Simulation summary

crystal  symmetry  system  method  remark  result
single Mo atom on free-standing graphene with a C monovacancy  -  -  rev-vdW-DF2 on r2SCAN+rVV10 geometries  the same calculation in r2SCAN+rVV10 missed its lab check  binding energy (at its deepest site, against the free atom, positive if bound) 7.60 eV; energy relative to the free atom (at the transition state for passing through) -3.37 eV; energy relative to an adatom on the pristine sheet (at its deepest site) -7.25 eV; energy relative to an adatom on the pristine sheet (at the transition state for passing through) -3.01 eV
one Ag atom on free-standing graphene with a six-atom hole (one ring) whose 6 rim atoms are replaced by O  -  -  HSE06+rVV10 on r2SCAN+rVV10 geometries  the same calculation in r2SCAN+rVV10 missed its lab check  binding energy (at its deepest site, against the free atom, positive if bound) 0.22 eV; energy relative to the free atom (at the transition state for passing through) -0.01 eV; energy relative to an adatom on the pristine sheet (at its deepest site) -0.04 eV; energy relative to an adatom on the pristine sheet (at the transition state for passing through) 0.17 eV
Na adatom on free-standing 1H-MoSe2 monolayer with a MoSe_3 vacancy cut from the upper face, one Mo removed with three of its Se neighbours  -  -  r2SCAN+rVV10  this method missed its lab check  binding energy (at its deepest site, against the free atom, positive if bound) 2.41 eV; energy relative to the free atom (at the transition state for passing through) -1.19 eV; energy relative to bulk Na (at its deepest site) -1.27 eV; energy relative to bulk Na (at the transition state for passing through) -0.06 eV; energy relative to an adatom on the pristine sheet (at its deepest site) -1.22 eV; energy relative to an adatom on the pristine sheet (at the transition state for passing through) -0.01 eV
single-atom Co on a suspended graphene sheet with a 4O-substituted divacancy rim  -  -  rev-vdW-DF2 on r2SCAN+rVV10 geometries  the same calculation in r2SCAN+rVV10 missed its lab check  binding energy (at its deepest site, against the free atom, positive if bound) 1.72 eV; energy relative to an adatom on the pristine sheet (at its deepest site) -0.94 eV
single V adatom on freestanding graphene with a four-atom hole (one C and its three neighbours) passivated by one H per rim atom (6 rim atoms)  -  -  RPBE on r2SCAN+rVV10 geometries  the same calculation in r2SCAN+rVV10 missed its lab check  binding energy (at its deepest site, against the free atom, positive if bound) 2.15 eV; energy relative to an adatom on the pristine sheet (at its deepest site) -1.49 eV
one Pd adatom on free-standing monolayer h-BN with a four-atom hole (one N and its three neighbours) whose 6 rim atoms each carry one H  -  -  rev-vdW-DF2 on r2SCAN+rVV10 geometries  the same calculation in r2SCAN+rVV10 missed its lab check  binding energy (at its deepest site, against the free atom, positive if bound) 1.17 eV; energy relative to the free atom (at the transition state for passing through) -0.54 eV; energy relative to an adatom on the pristine sheet (at its deepest site) -0.06 eV; energy relative to an adatom on the pristine sheet (at the transition state for passing through) 0.57 eV
1T-HfS2 monolayer, free-standing, with one top-side S point vacancy and one Ru atom  -  -  HSE06+rVV10 on r2SCAN+rVV10 geometries  the same calculation in r2SCAN+rVV10 missed its lab check; may not be converged  binding energy (at its deepest site, against the free atom, positive if bound) 5.29 eV; energy relative to the free atom (at the transition state for passing through) -3.14 eV; energy relative to an adatom on the pristine sheet (at its deepest site) -1.02 eV; energy relative to an adatom on the pristine sheet (at the transition state for passing through) 1.12 eV
cubic Cu  Fm-3m, cubic  pair of substitutional zinc (replacing copper) and interstitial nitrogen atoms, 108-site supercell, 4.02 Å apart, sharing 1 host neighbour, N beside 6 Cu  PBEsol on rescaled r2SCAN geometries  not checked against measurements  binding energy (positive if they attract) 0.005 eV
one Fe atom on substrate-free graphene with a hexagonal six-atom vacancy whose 6 undercoordinated edge atoms are exchanged for O  -  -  HSE06+rVV10 on r2SCAN+rVV10 geometries  the same calculation in r2SCAN+rVV10 missed its lab check  binding energy (at its deepest site, against the free atom, positive if bound) 0.91 eV; energy relative to an adatom on the pristine sheet (at its deepest site) -0.77 eV
Sb single atom on defective free-standing 1H-WS2 monolayer with one missing W atom  -  -  r2SCAN+rVV10  this method missed its lab check  binding energy (at its deepest site, against the free atom, positive if bound) 3.68 eV; energy relative to the free atom (at the transition state for passing through) -1.17 eV; energy relative to bulk Sb (at its deepest site) -0.89 eV; energy relative to bulk Sb (at the transition state for passing through) 1.62 eV; energy relative to an adatom on the pristine sheet (at its deepest site) -3.45 eV; energy relative to an adatom on the pristine sheet (at the transition state for passing through) -0.93 eV
one Ti atom on free-standing monolayer 1H-TaS2 with one Ta vacancy  -  -  rev-vdW-DF2  the same calculation in r2SCAN+rVV10 missed its lab check  binding energy (at its deepest site, against the free atom, positive if bound) 11.14 eV; energy relative to bulk Ti (at its deepest site) -5.76 eV; energy relative to an adatom on the pristine sheet (at its deepest site) -4.56 eV
one Sn adatom on unsupported monolayer 1H-MoS2 with both S sites of one vertical column occupied by O  -  -  RPBE on r2SCAN+rVV10 geometries  the same calculation in r2SCAN+rVV10 missed its lab check  binding energy (at its deepest site, against the free atom, positive if bound) 0.65 eV; energy relative to the free atom (at the transition state for passing through) 5.04 eV; energy relative to an adatom on the pristine sheet (at its deepest site) -0.01 eV; energy relative to an adatom on the pristine sheet (at the transition state for passing through) 5.68 eV
one Ni atom on free-standing monolayer 1H-WS2 with one W vacancy  -  -  rev-vdW-DF2 on r2SCAN+rVV10 geometries  the same calculation in r2SCAN+rVV10 missed its lab check  binding energy (at its deepest site, against the free atom, positive if bound) 7.04 eV; energy relative to the free atom (at the transition state for passing through) -6.95 eV; energy relative to an adatom on the pristine sheet (at its deepest site) -3.88 eV; energy relative to an adatom on the pristine sheet (at the transition state for passing through) -3.79 eV
cubic Ir  Fm-3m, cubic  interstitial hydrogen paired with off-centre substitutional oxygen on the iridium site, 108-site supercell, 2.13 Å apart, sharing no host neighbours, H beside 2 Ir, O beside 3 Ir  r²SCAN  not checked against measurements; may include binding to the vacancy beside O  binding energy (positive if they attract) 0.782 eV
one V atom on free-standing monolayer 1H-WSe2 with one W vacancy  -  -  RPBE on r2SCAN+rVV10 geometries  the same calculation in r2SCAN+rVV10 missed its lab check  binding energy (at its deepest site, against the free atom, positive if bound) 10.15 eV; energy relative to the free atom (at the transition state for passing through) -4.02 eV; energy relative to an adatom on the pristine sheet (at its deepest site) -9.00 eV; energy relative to an adatom on the pristine sheet (at the transition state for passing through) -2.87 eV
Al  Fm-3m  W-O pair (W on Al's site and interstitial O), 108-site supercell, 4.31 Å apart, sharing 1 host neighbour, O beside 4 Al  PBEsol on rescaled r2SCAN geometries  not checked against measurements; takes r2SCAN's k-mesh correction, which is too large for this functional; may not be converged with the k-mesh  binding energy (positive if they attract) 0.083 eV